formula & symmetry & system & method & remark & surface energy [J/m^2] \\
\hline
As1 Mn1 Mo1 & F4̄3m, No. 216 & (110) facet, film thickness 9.9 Å & PET-OMat-S (machine-learned potential) & - & 1.82 \\
Al2Te3 & Cc & (010) surface, 12.7 Å film & r2SCAN meta-GGA & - & 0.33 \\
Mo3 W5 & P4/mmm, No. 123 & (110) facet, film thickness 6.7 Å & HSE06 hybrid DFT & doubtful: it includes the strain energy of another functional's geometry & 3.68 \\
Sr2PdCuAs4 & Amm2 & (110) surface, 7.9 Å film & PET-OMAD-S (machine-learned potential) & - & 0.72 \\
B1 Ga1 Ta4 & P4/mcc, No. 124 & (101) facet, film thickness 9.6 Å & DFT-LDA & doubtful: it includes the strain energy of another functional's geometry & 3.19 \\
ZrTiSiGe & Pm & (010) surface, 5.5 Å film & r2SCAN meta-GGA & - & 1.66 \\
CaMgAu2 & P4/mmm & (110) surface, 12.1 Å film & DFT (PBEsol) & - & 0.79 \\
Cu1 Mn4 Ti5 & P4/mmm, No. 123 & (101) facet, film thickness 11.6 Å & r2SCAN meta-GGA & doubtful & 1.82 \\